Simulation summary

| Compound | Symmetry | System | Method | Change in total cell magnetisation on addition of one helium atom [Bohr magnetons] |
|---|---|---|---|---|
| orthorhombic WP₂ | - | interstitial He (Heᵢ) | r2SCAN | 0.00 |
| Y3Pd2Ge3 | Cmcm | interstitial He | r2SCAN | 0.00 |
| NiRu5 | P-62m | interstitial He | r2SCAN | 0.00 |
| Sc₃RhO₆ | R3̄ | interstitial He (Heᵢ) | r2SCAN | 0.00 |
| Sc₃MnC₃ | Cmcm | interstitial He (Heᵢ) | r2SCAN | 0.12 |